{"compound": "CuV2F12", "space_group": "P-1, No. 2", "method": "r²SCAN+U+rVV10", "shear modulus [GPa]": 16, "Young's modulus [GPa]": 39}
{"compound": "Mg5PdCd4Si10P20", "space_group": "I-4, No. 82", "method": "r²SCAN", "bulk modulus [GPa]": 77}
{"compound": "TiGeSi", "space_group": "Cmcm, No. 63", "method": "r²SCAN", "density [g/cm³]": 5.42, "energy above competing phases [meV/atom]": 81, "cohesive energy [eV/atom]": 4.85, "states at Fermi level [per eV per atom]": 0.28}
{"compound": "CuIn5Se4S4", "space_group": "F-43m, No. 216", "method": "r²SCAN+rVV10", "volume [Å³/atom]": 23.6}
{"compound": "Pt5Si4(11-3)", "space_group": "P2_1/m, No. 11", "method": "LDA", "surface energy [J/m2]": 1.70}
{"compound": "Bi2OF4", "space_group": "Cmcm, No. 63", "method": "HSE", "theoretical band gap [eV]": 3.66}
{"compound": "CaFeMoSb2(PO4)6", "space_group": "R3, No. 146", "method": "r²SCAN+U", "formation energy [eV/atom]": -2.33}
{"compound": "BeInSiN3", "space_group": "Cc", "method": "r²SCAN", "volume [Å³/atom]": 10.3}